First-principles data

Q: What does r2SCAN+rVV10 give for CsLiPbSe2 [C2/m, No. 12]?
A: The ΔE_f is -1.1 eV per atom.

Task: estimate the DFT-r2SCAN result for Ti2RuGe2 [P4/mbm].
Answer: ΔE_f -0.6 eV per atom

Q: What does DFT-r2SCAN give for Ba5Ca4Mg2 [Pbam, No. 55]?
A: The ΔE_f is 0.0 eV per atom.

Q: What does DFT-r2SCAN give for cesium hydrogen sulfate [P21/c, No. 14]?
A: The ΔE_f is -1.7 eV per atom.
Experimentally, it has a formation enthalpy of -274 kcal/mol (298 K).

Task: estimate the DFT-r2SCAN result for La2PdAu3In4 [P-4m2, No. 115].
Answer: ΔE_f -0.7 eV per atom

Task: estimate the r2SCAN+rVV10 result for TlBaZnBr5 [C2/c, No. 15].
Answer: ΔE_f -1.5 eV per atom

Task: estimate the r2SCAN+rVV10 result for nickel phosphorus trisulfide [R-3, No. 148].
Answer: ΔE_f -0.4 eV per atom

Q: What does DFT-r2SCAN give for PdAg9Au2 [P4/mmm]?
A: The ΔE_f is -0.1 eV per atom.

Task: estimate the DFT-r2SCAN result for Pd6ZnSb [P4/mmm, No. 123].
Answer: ΔE_f -0.4 eV per atom

Task: estimate the r2SCAN+U result for Ca2CoNbO6 [P21/c, No. 14].
Answer: ΔE_f -2.8 eV per atom

Q: What does r2SCAN+rVV10 give for CsBaSb [P63/mmc]?
A: The ΔE_f is -1.0 eV per atom.

Task: estimate the DFT-r2SCAN result for V4ZnC2As [P-6m2, No. 187].
Answer: ΔE_f -0.5 eV per atom